Simulation summary

Within PET-OMat-S (machine-learned potential), Al2 Pt1 (I4/mmm) (remark: without LO-TO splitting) is found to have a maximum zone-center phonon frequency (no LO-TO splitting) of 427 cm⁻¹.
Al2 Co1 La1 (Cmmm) (+1% isotropic strain within the (001) plane) was studied in PBEsol, where its calculated electronic band gap equals 0.00 eV.